Simulation summary

hexagonal titanium carbide (TiC) (P63/mmc), (10-10) surface plane, 12.4 Å film
functional: vdW-DF-cx
work function: 3.47 eV
experiment: TiC (Fm-3m): work function 3.4 eV

MoPt2-type VPt2
functional: WC
density of states within about 0.2 eV of the Fermi level: 0.713 states/eV per atom
mean Fermi velocity: 4.493 10⁵ m/s

vulcanite copper monotelluride
functional: LDA
density of states within about 0.4 eV of the Fermi level: 0.397 states/eV per atom

monoclinic aluminum gallium nitride Al5GaN6 (C2/m)
functional: PBEsol
remark: doubtful
hole mass (harmonic mean over directions): 0.725 m_e